First-principles data

bare W(110) versus amorphous Si3N4 with 4.3 NH2 and 4.3 NH per nm², initial uptake of HfCl4 after the inhibitor iodoethane (100 Pa; a full layer wherever it stays), precursor at 10 Pa by transition-state theory on r2SCAN+rVV10 (no better than guessing on published processes) (remark: this method missed its lab check on sticking probabilities; first steps on ideal surfaces, not a film's selectivity; one patch of a glass that a learned potential made; the limits are for a further step that takes 1 s or no time; the slab has a lower form; this approach missed its lab check on selectivity; uptake on Si3N4 may be too high; uptake on W(110) is rough) -> lower limit of log10 of the uptake rate on W(110) over that on Si3N4 (150 °C) -17.5, lower limit of log10 of the uptake rate on W(110) over that on Si3N4 (250 °C) -17.6, lower limit of log10 of the uptake rate on W(110) over that on Si3N4 (350 °C) -17.6, upper limit of log10 of the uptake rate on W(110) over that on Si3N4 (150 °C) -4.5, upper limit of log10 of the uptake rate on W(110) over that on Si3N4 (250 °C) -4.5, upper limit of log10 of the uptake rate on W(110) over that on Si3N4 (350 °C) -4.5